crystal	symmetry	functional	ħω_p [eV]	root-mean-square Fermi velocity [×10⁵ m/s]	resistivity–mean free path product (ρλ) [×10⁻¹⁶ Ω m²]	ħω_p,min [eV]	plasma frequency along the direction where it is highest [eV]	resistivity scaling figure of merit ρλ for the best axis [×10⁻¹⁶ Ω m²]
Ir8PdZnB6	Pmmm	r²SCAN	5.26	5.65	10.7	2.40	6.40	7.43